Mn2CoPb [#216] by SOGGA (remark: without LO-TO splitting) -> highest-frequency Γ mode without LO–TO splitting 244 cm-1
InAlN2 [#156] by DFT (PBEsol) -> volume 12.9 Å³/atom